Within revTPSS, MnSbO3 (space group R3m) (-3% biaxial strain in the (0001) plane) is found to have a net spin moment of 0.80 μ_B/atom. Na2H4NiSe2O10 (space group #2) (ε_biax = +1% in the (100) plane) was studied in r²SCAN0, where its net spin moment equals 0.11 μ_B/atom. MoTiN2 (space group #156) was studied in PW91, where its net spin moment equals 0.04 μ_B/atom. Within rSCAN, PtVSi (space group #216) is found to have a net spin moment of 0.33 μ_B/atom. SbFeO2F2 (space group C2/c) (at 4 GPa) was studied in r²SCAN, where its net spin moment equals 0.00 μ_B/atom. AlAuMn6C2 (space group #123) (fixed Mn6CuAlC2 cell) was studied in GGA-PBE, where its net spin moment equals 1.02 μ_B/atom. V2ZrSrO8 (space group #12) was studied in PBE+U, where its net spin moment equals 0.00 μ_B/atom. Within GGA-PBE, Zn2Ti (space group #194) (-1% [11-20] uniaxial strain) is found to have a net spin moment of 0.41 μ_B/atom. trirutile Ta2CoO6 (+1.5% [100] uniaxial strain) was studied in SCAN, where its net spin moment equals 0.33 μ_B/atom. VSSe (space group P-6m2) was studied in DFT-LDA, where its net spin moment equals 0.14 μ_B/atom. Fe7Co (space group Cmmm) was studied in GGA-PBE, where its net spin moment equals 2.23 μ_B/atom. Within PBE+U, ReCoPb2O6 (space group #87) (remark: doubtful) is found to have a net spin moment of 0.21 μ_B/atom. Within GGA-PBEsol, Co8RuPd (space group #10) is found to have a net spin moment of 1.35 μ_B/atom. Within PBE+U, NaCr3Ni2O8 (space group Cm) is found to have a net spin moment of 0.50 μ_B/atom. Within LAK, CuMnO2 (space group P-1) (at 5 GPa) is found to have a net spin moment of 0.00 μ_B/atom. In the lab, Fe (Im-3m) shows a saturation moment per atom of 2.219 μB (0 K). Within TPSS, Fe (space group #229) (Fmmm input geometry) is found to have a net spin moment of 2.16 μ_B/atom.